Computed values

When orthorhombic MnPb4 (Fmmm) ((001)-plane biaxial strain: +2%) is calculated with SOGGA (remark: not the ground state), the total magnetic moment per atom is 0.0 Bohr magnetons per atom.

We ran BEEF-vdW on rhombohedral MgLa2FeS6 (R-3) and found that its total magnetic moment per atom is 0.2 Bohr magnetons per atom.

We ran DFT-PBEsol on orthorhombic PbRuO3 (Pnma) (under 6 GPa pressure) (remark: doubtful: the cells may differ in a second way, such as a distortion that only some of them made, so their differences needn't come from the stated change) and found that its total magnetic moment per atom is 0.1 Bohr magnetons per atom.

When Mn2Pt3Al (P4mm) is calculated with DFT-r2SCAN, the total magnetic moment per atom is 1.4 Bohr magnetons per atom.